First-principles data

At the PET-OMat-S (machine-learned potential) level, ZrPtNi3Pd (Cm) (Cm order with 42% unlike pairs) shows a B0 of 189 GPa.
At the r²SCAN level, Cd3Hg2ZnTe6 (P3m1, No. 156) ((0001) plane strained biaxially by +1.6%) shows a mean atomic volume of 35 Å3/atom.
At the PET-OMat-S (machine-learned potential) level, TiNi6Si (P4/mmm, No. 123) shows a formation energy of -0.5 eV atom⁻¹.
According to r²SCAN, BaPdAgBiSb (Pma2, No. 28) (at 1.5 GPa) has a lattice parameter a of 6.842 angstrom, a lattice parameter b of 11.16 angstrom, a unit cell dimension c of 6.856 angstrom, a mass per unit volume of 8.659 g cm⁻³, a ⟨dNN⟩ of 2.910 angstrom and a minimum first-shell coordination distance d_min of Pd of 2.646 angstrom.
At the HSE06+D3 level, C6H7NTe3 (P21/m, No. 11) shows a computed min. direct gap of 0.913 eV.
At the rSCAN level, CsLaGe2O6 (P4/mmm, No. 123) (at the lattice parameters of CsLaSn2O6) shows a computed E_gap of 0.0 eV.
At the r²SCAN level, Sc2CoGaGe (C2/m, No. 12) shows a mean atomic volume of 17 Å3/atom.
At the HSE06 level, MgSn3 (P4/mmm, No. 123) shows a mean atomic volume of 26 Å3/atom.